Computed values

* tetragonal YCo$_2$P$_2$ (P4/nmm, no. 129), (100) surface, film 7.7 angstroms in thickness: r2SCAN meta-GGA net magnetic moment μ 0.02 Bohr magnetons per atom
* Mn2CuAs2O8 (P-1), (001) surface, 6.2 Å film: r2SCAN meta-GGA net magnetic moment μ 0.85 Bohr magnetons per atom
* tetragonal Hf$_4$RhCu (P4/mmm, no. 123), (110) surface, film 9.0 angstroms in thickness: HSE06 hybrid DFT density of states within about 0.2 eV of the Fermi energy 0.518 states/eV per atom
* tetragonal Zr$_5$C$_2$N$_3$ (I4/mmm, no. 139): r2SCAN meta-GGA density of states within about 0.4 eV of the Fermi energy 0.260 states/eV per atom
* monoclinic Cu$_2$SnTe$_3$ (Cc, no. 9): r2SCAN meta-GGA density of states within about 0.4 eV of the Fermi energy 0.183 states/eV per atom
* LaAuGaAl2 (Imm2), (100) surface, 4.3 Å film: r2SCAN+SOC surface energy γ 1.24 J/m²
* monoclinic Ti$_3$VPdSi$_3$ (Pm, no. 6): r2SCAN meta-GGA lattice constant a 5.137 angstrom, b-axis lattice constant 4.288 angstrom, lattice parameter c 5.380 angstrom
* Ta2Cr (I4/mmm), (001) surface, 4.8 Å film: HISS (remark: doubtful: it includes the strain energy of another functional's geometry) surface energy γ 2.83 J/m²
* monoclinic Al$_6$NP$_4$As (Pm, no. 6), neutral N-on-P antisite (site 1 of 4), 24-atom supercell, referenced to the pure elements: HSE06 hybrid DFT (remark: doubtful: it includes the strain energy of another functional's geometry) defect formation enthalpy ΔH$_f$ 0.38 eV
* Ca$_2$PbBr$_6$, S-on-Br substitution (next to 1 Ca and 2 Pb) in a sheet, 1-in-18 replacement: r2SCAN+rVV10 ionization potential 6.86 eV
* orthorhombic Si$_2$GeO$_6$ (C222, no. 21): MACE-MPA-0+D3(BJ) (machine-learned potential) (remark: doubtful: the cell and its end members may not have kept one structure) formation energy referenced to the P6222 phases of SiO$_2$ and GeO$_2$ 3.934 meV per atom
* cubic TaSn (P2$_1$3, no. 198), (001) surface, film 8.1 angstroms in thickness: r2SCAN+SOC surface energy γ 1.44 J/m²